Calculated properties

When MgAlSi (Pnma) ((101) top surface, current in that plane and perpendicular to [010], single crystal with fully diffuse surfaces) is calculated with r²SCAN + a Boltzmann size-effect model (remark: not checked against measurements; its bulk resistivity comes from a calculation that missed its lab check), the film resistivity ρ at t = 5 nm, T = 295 K is 38.2 μΩ-cm, the film resistivity ρ at t = 10 nm, T = 295 K is 29.7 μΩ-cm and the film resistivity ρ at t = 20 nm, T = 295 K is 25.1 μΩ-cm.